We ran r²SCAN on a Zn atom (bonded to 5 O; 2.75 Å from the defect) at interstitial H (charge +1; as a hydroxyl; nearest metals In at 2.6 Å, In at 2.6 Å, Zn at 2.8 Å, In at 2.8 Å and Zn at 3.0 Å) in InGaZnO4 in a low-density amorphous state at 4.75 g/cm³ (remark: not checked against measurements; a learned potential made the glass; without the cell's charged background, about 0.2 eV higher per unit of positive charge; with the core hole its sign may differ) and found that its initial-state Zn 1s core-level shift (CLS) from the mean Zn binding energy in the defect-free film is -0.15 eV and its initial-state contribution to the Zn 1s binding energy shift, referenced to the same atom with no defect present is 0.21 eV.